Task: estimate the rev-vdW-DF2 result for the CH₃* → CH₂* + H* reaction on CH₃-precovered (6.8 CH₃/nm²) CoSi(100) with Co/Si termination (1.17 nm² cell).
Answer: carbon-hydrogen distance in the activated complex (bond being broken) 1.79 Å, magnitude of the TS imaginary frequency with the slab atoms held fixed 408 cm^-1, net Bader charge on the adsorbate in the activated complex -0.89 e and zero-point vibrational energy correction to the forward reaction barrier -0.10 eV

Q: What does rev-vdW-DF2 give for the loss of one H atom from adsorbed CH₃CNHCH₂ to the Co/Si-terminated CoSi₂(110) surface, leaving CH₃CNHCH* and H*?
A: The carbon-hydrogen distance in the activated complex (bond being broken) is 1.66 Å, the magnitude of the TS imaginary frequency with the slab atoms held fixed is 694 cm^-1, the net Bader charge on the adsorbate in the activated complex is -1.27 e and the zero-point vibrational energy correction to the forward reaction barrier is -0.18 eV.

Task: estimate the rev-vdW-DF2 result for the bond scission of adsorbed CH₃CH₂CH₂ that gives CH₃CHCH₂* and H* on rhodium (100).
Answer: carbon-hydrogen distance in the activated complex (bond being broken) 1.46 Å, magnitude of the TS imaginary frequency with the slab atoms held fixed 778 cm^-1, net Bader charge on the adsorbate in the activated complex -0.06 e and zero-point vibrational energy correction to the forward reaction barrier -0.10 eV

Q: What does rev-vdW-DF2 give for hydrogen transfer from adsorbed CH₂CHCHC to the Si-terminated HfSi(210) surface (b < c < a setting) to form adsorbed CHCHCHC?
A: The carbon-hydrogen distance in the activated complex (bond being broken) is 1.72 Å, the magnitude of the TS imaginary frequency with the slab atoms held fixed is 1060 cm^-1, the net Bader charge on the adsorbate in the activated complex is -2.28 e and the zero-point vibrational energy correction to the forward reaction barrier is -0.18 eV.

Q: What does rev-vdW-DF2 give for decomposition of CH₄* to CH₃* + H* on Al/Co-terminated CoAl(110) preloaded with 7.7 CH₃/nm² (0.91 nm² cell) (remark: the barrier may be too high, as the path starts above the reactants' lowest state; the program warned about an electronic state)?
A: The carbon-hydrogen distance in the activated complex (bond being broken) is 1.49 Å, the magnitude of the TS imaginary frequency with the slab atoms held fixed is 970 cm^-1, the net Bader charge on the adsorbate in the activated complex is -0.27 e and the zero-point vibrational energy correction to the forward reaction barrier is -0.09 eV.

Q: What does rev-vdW-DF2 give for the reaction Ti(N(CH3)2)2Cl2* → Ti(CH3NCH2)(N(CH3)2)Cl2* + H* on Al-terminated γ-TiAl(110) precovered with 5.8 C2H5 per nm² (1.37 nm² cell) (remark: the surface itself rearranges; may include a further rebuilding of the surface)?
A: The carbon-hydrogen distance in the activated complex (bond being broken) is 1.95 Å, the magnitude of the TS imaginary frequency with the slab atoms held fixed is 382 cm^-1, the net Bader charge on the adsorbate in the activated complex is -0.31 e and the zero-point vibrational energy correction to the forward reaction barrier is -0.17 eV.

Task: estimate the rev-vdW-DF2 result for the reaction Ru(cymene)(tmm)* → Ru(CH2C(CH)CH2)(cymene)* + H* on Ru(0001) precovered with 1.9 tmm per nm² (1.59 nm² cell, cymene: p-cymene, tmm: trimethylenemethane) (remark: the barrier may be too low, as DFT didn't follow the whole path).
Answer: carbon-hydrogen distance in the activated complex (bond being broken) 1.49 Å, magnitude of the TS imaginary frequency with the slab atoms held fixed 959 cm^-1, net Bader charge on the adsorbate in the activated complex -0.27 e and zero-point vibrational energy correction to the forward reaction barrier -0.25 eV

Task: estimate the rev-vdW-DF2 result for the reaction CH₂C(O)CCHC* + O* → CHC(O)CCHC* + OH* on the Ir(100) surface (remark: a lower path, on which other bonds change too, may exist).
Answer: carbon-hydrogen distance in the activated complex (bond being broken) 1.41 Å, H-O bond length in the transition state (forming bond) 1.24 Å, magnitude of the TS imaginary frequency with the slab atoms held fixed 1518 cm^-1, net Bader charge on the adsorbate in the activated complex -1.23 e and zero-point vibrational energy correction to the forward reaction barrier -0.15 eV